Calculated properties

ZnAgAu2Sc2Mg2 [P-4m2], neutral scandium vacancy, 32-atom cell; HISS; near-Fermi-level density of states (DOS, window half-width ≈ 0.4 eV): 0.421 states/eV per atom